DFT results

Calculations on SbTe in Fm-3m (initial structure: rock salt) with PBE+D3(BJ) yield a density of states within about 0.2 eV of the Fermi level of 0.657 states/eV per atom and an energy relative to the P-3m1 structure of 105.3 meV/atom.
Calculations on PtCuAl4 in P4/mmm with r2SCAN yield a density of states within about 0.2 eV of the Fermi level of 0.335 states/eV per atom.